Formula; Space group; System; Method; Computed E_gap [eV]
In5PAs3Sb (100); Imm2, #44; 8.7 Å film; hybrid DFT (HSE06); 1.25
tantalum zinc gallium carbide (Ta4ZnGaC2); P-6m2, #187; (11-20) face, 7.7 Å film; DFT-PBEsol; 0.00